{"compound": "bare Mo(110)", "system": "reaction AlCl3 → AlCl* + Cl* + Cl* (in which further bonds part too), 1.12 nm² cell, gas at 10 Pa", "method": "transition-state theory on r2SCAN+rVV10", "remark": "this method missed its lab check on sticking probabilities; the saddle may be that of another motion; with estimated vibrations", "log10 of the attempt frequency for reaction from the adsorbed state in s⁻¹ at 250 °C": 12.4, "base-10 logarithm of the unimolecular rate constant from the adsorbed state in s⁻¹ at 250 °C": 10.1}
{"compound": "clean TiN(100)", "system": "reaction [C2H5S]* + Mo(CO)6 → [C2H5S]Mo(CO)5* + CO at a full inhibitor layer of ethanethiol (bound by EtSH → C2H5S* + ½ H2; 5.0 per nm²), 1.78 nm² periodic slab model", "method": "rev-vdW-DF2//r2SCAN+rVV10", "remark": "not checked against measurements; other bonds change too", "energy of the adsorbed products relative to the separated reactants [eV]": 0.79, "E(separated products) − E(separated reactants) [eV]": 0.80}
{"compound": "amorphous HfO2 with 6.7 OH/nm²", "system": "reaction HfCl4 → HfCl3* + Cl* at a full inhibitor layer of butyl(dimethylamino)dimethylsilane (bound by SiMe2(nBu)(NMe2) + H* → SiC6H15* + C2H7N; 2.5 per nm²), 1.19 nm² periodic slab model", "method": "r2SCAN+rVV10", "remark": "not checked against measurements; one patch of a glass that a learned potential made; the top may be a constrained point on the way into the layer; the top of the way in, as none of the reaction's own was located", "ETS − E(separated reactants) [eV]": 0.76, "shift of the transition-state energy by the inhibitor, inhibited less uninhibited surface, each at its best site [eV]": 3.04}
{"compound": "α-cristobalite SiO2(101) surface with 4.9 Cl atoms per nm²", "system": "(cyclopentadienyl)tris(dimethylamido)hafnium adsorbed, 1.63 nm² periodic slab model", "method": "HSE06-D3(BJ)//r2SCAN+rVV10", "remark": "not checked against measurements", "ΔE_ads for the molecularly adsorbed state (negative = stable) [eV]": -0.71}
{"compound": "hydroxylated (0001) surface of hexagonal La2O3 with 10.0 OH groups per nm²", "system": "reaction O-H* + Hf(NMe2)4 → O-Hf(NMe2)3* + HNMe2 (Hf(NMe2)4 = tetrakis(dimethylamido)hafnium), 1.20 nm² periodic slab model", "method": "r2SCAN+rVV10", "remark": "not checked against measurements; other bonds change too; the slab has a lower form; the surface has many forms, and lower ones may exist", "energy of the adsorbed products relative to the separated reactants [eV]": -2.34, "E(separated products) − E(separated reactants) [eV]": -2.01, "byproduct desorption energy, E_des [eV]": 0.33}
{"compound": "amorphous MoO3 with 4.1 OH per nm² (a model of molybdenum's native oxide), carrying the product of Ru(dmbd)(CO)3 → Ru(dmbd)(CO)2* + CO", "system": "reaction Ru(dmbd)(CO)2* + H2 → Ru(dmbd)(CO)(H2)* + CO, 10 Pa gas pressure, 1.46 nm² cell", "method": "transition-state theory on r2SCAN+rVV10", "remark": "not checked against measurements; from a constrained structure, not a true saddle; its electronic state is in doubt; one patch of a glass that a learned potential made; the precursor's own reaction is doubtful; with estimated vibrations", "log10 of the site-normalised net rate (s⁻¹) at 150 °C, parallel reactions not considered": -11.5, "log10 of the site-normalised net rate (s⁻¹) at 250 °C, parallel reactions not considered": -8.5, "log10 of the site-normalised net rate (s⁻¹) at 350 °C, parallel reactions not considered": -6.5, "log10 of the site-normalised net rate (s⁻¹) at 450 °C, parallel reactions not considered": -5.1}
{"compound": "Cu (111), bare", "system": "tricarbonyl(1,3-cyclohexadiene)ruthenium adsorbed on a full inhibitor layer of 3-hexyne (bound by hexyne → C6H9* + ½ H2; 2.7 per nm²), less one molecule per cell,, 1.48 nm² periodic slab model", "method": "optB88-vdW//r2SCAN+rVV10", "remark": "not checked against measurements; the inhibitors move aside, over an unknown barrier", "ΔE_ads for the molecularly adsorbed state (negative = stable) [eV]": -0.99}
{"compound": "hydroxylated m-ZrO2(-111) with 4.5 bridging OH/nm²", "system": "reaction O-H* + MoCl5 → O-MoCl4* + HCl at a full inhibitor layer of trimethoxy(propyl)silane (bound by Si(nPr)(OMe)3 + H* → SiC5H13O2* + CH4O; 2.3 per nm²), less one molecule per cell,, 10 Pa gas pressure, 1.33 nm² cell", "method": "transition-state theory on rev-vdW-DF2//r2SCAN+rVV10", "remark": "not checked against measurements; other bonds change too; with estimated vibrations", "log10 of the reverse rate constant in s⁻¹ at 400 °C": 11.1, "log10 of the reactive sticking coefficient at 400 °C": 0.0}
{"compound": "surface product of WF6 + N-H* → N-WF5* + HF on a-Si3N4 with 4.3 NH2 and 4.3 NH sites per square nanometer", "system": "reaction WF5* + H2 → WHF4* + HF, 10 Pa gas pressure, 1.16 nm² cell", "method": "transition-state theory on r2SCAN+rVV10", "remark": "not checked against measurements; its edge-sharing tetrahedra may be unusually reactive; one patch of a glass that a learned potential made; the precursor's own reaction is doubtful; the slab has a lower form", "log10 of the desorption rate constant of the gaseous product in s⁻¹ at 250 °C": 9.2, "log10 of the reactive sticking coefficient at 250 °C": -15.2}
{"compound": "clean NiAl(110)", "system": "(cyclopentadienyl)tris(dimethylamido)hafnium adsorbed, 10 Pa gas pressure, 0.92 nm² cell", "method": "transition-state theory on optB88-vdW//r2SCAN+rVV10", "remark": "not checked against measurements; crowded by its periodic images", "log10 of the equilibrium fractional coverage of the molecular (non-dissociated) precursor state at 250 °C, ignoring its reactions": -6.8}
{"compound": "H/Si(100)-(2×1) at one H per dimer atom", "system": "reaction MoO2Cl2 → MoOCl2* + O*, 10 Pa gas pressure, 1.18 nm² cell", "method": "transition-state theory on optB88-vdW//r2SCAN+rVV10", "remark": "r2SCAN+rVV10 missed its lab check on sticking probabilities; a lower, reacted state exists; a spin crossing wasn't calculated; a structure isn't fully relaxed; the path was followed in a higher electronic state; the product can fall back, so it assumes a further step that takes 1 s; with estimated vibrations", "log10 of the site-normalised net rate (s⁻¹) at 150 °C, parallel reactions not considered": -8.1, "log10 of the site-normalised net rate (s⁻¹) at 250 °C, parallel reactions not considered": -6.6, "log10 of the site-normalised net rate (s⁻¹) at 350 °C, parallel reactions not considered": -6.3, "log10 of the site-normalised net rate (s⁻¹) at 450 °C, parallel reactions not considered": -7.1}
{"compound": "(0001)-oriented Ru with a (2×2) superstructure of hcp-bound O (one O per four surface Ru atoms)", "system": "MoO2Cl2 adsorbed on a full inhibitor layer of aniline (bound by aniline → C6H6N* + ½ H2; 4.0 per nm²), 10 Pa gas pressure, 1.76 nm² cell", "method": "transition-state theory on rev-vdW-DF2//r2SCAN+rVV10", "remark": "not checked against measurements; with estimated vibrations", "log10 of the equilibrium fractional coverage of the molecular (non-dissociated) precursor state at 400 °C, ignoring its reactions": -9.1}
{"compound": "clean NiSi(010) (Pnma setting, b the shortest axis)", "system": "reaction MoCl5 → MoCl4* + Cl* at a full inhibitor layer of butanethiol (bound by BuSH → C4H9S* + H*; 4.4 per nm²), 1.13 nm² periodic slab model", "method": "optB88-vdW//r2SCAN+rVV10", "remark": "not checked against measurements; the slab has a lower form", "ETS − E(separated reactants) [eV]": 0.06}
{"compound": "bare W(110)", "system": "reaction MoOCl4 → MoOCl3* + Cl* at a full inhibitor layer of aniline (bound by aniline → C6H6N* + ½ H2; 2.7 per nm²), less one molecule per cell,, 1.48 nm² cell, gas at 10 Pa", "method": "transition-state theory on rev-vdW-DF2//r2SCAN+rVV10", "remark": "not checked against measurements; from a constrained structure, not a true saddle; its electronic state is in doubt; the product can fall back, so it assumes a further step that takes 1 s; with estimated vibrations", "log10 of the site-normalised net rate (s⁻¹) at 250 °C, parallel reactions not considered": -0.5, "log10 of the site-normalised net rate (s⁻¹) at 400 °C, parallel reactions not considered": -0.4, "log10 of the site-normalised net rate (s⁻¹) at 550 °C, parallel reactions not considered": -0.3}
{"compound": "a-Al2O3 with 7.2 F/nm²", "system": "tricarbonyl(2,3-dimethylbutadiene)ruthenium adsorbed, 1.11 nm² periodic slab model", "method": "transition-state theory on optB88-vdW//r2SCAN+rVV10", "remark": "not checked against measurements; one patch of a glass that a learned potential made; the slab has a lower form", "Arrhenius activation energy Ea,des for desorption of the intact molecule, T = 250 °C [eV]": 1.23, "log10(k_des/s⁻¹) for molecular desorption at 150 °C": 3.9, "log10(k_des/s⁻¹) for molecular desorption at 250 °C": 6.7, "log10(k_des/s⁻¹) for molecular desorption at 350 °C": 8.6, "log10(k_des/s⁻¹) for molecular desorption at 450 °C": 9.9}
{"compound": "bare cubic TaN(100), distorted", "system": "reaction Hf(NEtMe)4 → C12H31HfN4* + H* (by C-H scission, on the surface's metal atoms; Hf(NEtMe)4 = tetrakis(ethylmethylamido)hafnium), 1.54 nm² periodic slab model", "method": "rev-vdW-DF2//r2SCAN+rVV10", "remark": "r2SCAN+rVV10 missed its lab check on barriers; a structure isn't fully relaxed; its electronic state is in doubt; the ideal slab's distortion is peculiar to this cell", "activation energy Ea referenced to the adsorbed state [eV]": 1.11, "ETS − E(separated reactants) [eV]": -1.99}
{"compound": "amorphous Si2N2O slab bearing NH2 (1.7 nm⁻²), OH (3.4 nm⁻²) and NH (3.4 nm⁻²)", "system": "reaction O-H* + Hf(MeCp)2Me(OMe) → O-Hf(MeCp)2Me* + MeOH (Hf(MeCp)2Me(OMe) = methoxo(methyl)bis(methylcyclopentadienyl)hafnium), 10 Pa gas pressure, 1.18 nm² cell", "method": "transition-state theory on rev-vdW-DF2//r2SCAN+rVV10", "remark": "this method missed its lab check on sticking probabilities; its edge-sharing tetrahedra may be unusually reactive; one patch of a glass that a learned potential made; the slab has a lower form", "log10 of the site-normalised net rate (s⁻¹) at 150 °C, parallel reactions not considered": 0.1, "log10 of the site-normalised net rate (s⁻¹) at 250 °C, parallel reactions not considered": -0.7, "log10 of the site-normalised net rate (s⁻¹) at 350 °C, parallel reactions not considered": -1.2, "log10 of the site-normalised net rate (s⁻¹) at 450 °C, parallel reactions not considered": -1.6}
{"compound": "native cobalt oxide, modelled as wurtzite CoO(0001) with 5.7 bridging OH/nm²", "system": "HfCl4 adsorbed on a full inhibitor layer of butylphosphonic acid (bound by BuPO3H2 → PC4H10O3* + H*; 2.8 per nm²), 1.40 nm² periodic slab model", "method": "r2SCAN+rVV10", "remark": "not checked against measurements; it binds more strongly between the inhibitors", "ΔE_ads for the molecularly adsorbed state (negative = stable) [eV]": -1.48}